Calculated properties

Compound	System	Method	Remark	E_t − E_v (+1/0), Si [eV]	E_t − E_v (0/-1), Si [eV]
an O vacancy with added H near the interface of SiO2 on Si(001) (model 3)	0.3 Å into the Si from interface 1	r2SCAN meta-GGA	one site in one model; a metastable level in HSE06; the same calculation in HSE06 missed its lab check	0.56	0.51